Simulation summary

1. LuMn2Si2 (space group I4/mmm), (001) surface: r2SCAN meta-GGA (remark: on the Lu side of (001), nearest to Lu and Si) energy barrier for dissociating gaseous NH3 on the surface (r²SCAN) 0.03 eV, dissociation barrier of adsorbed NH3 (r2SCAN) 1.00 eV, r2SCAN transition-state energy for NH3 dissociation 0.03 eV
2. Al2NiY (space group Cmcm), (010) face: r2SCAN meta-GGA energy barrier for dissociating gaseous NH3 on the surface (r²SCAN) 0.00 eV, dissociation barrier of adsorbed NH3 (r2SCAN) 0.63 eV, r2SCAN transition-state energy for NH3 dissociation -0.41 eV, r2SCAN E_ads(NH3, molecular) -1.05 eV, r²SCAN co-adsorption energy of adjacent NH3 fragments -2.23 eV
3. Sn4Cu4Tm3 (space group C2/m), (20-1) face: r2SCAN meta-GGA (remark: on (20−1), with the saddle 0.07 eV below the gas) energy barrier for dissociating gaseous NH3 on the surface (r²SCAN) 0.00 eV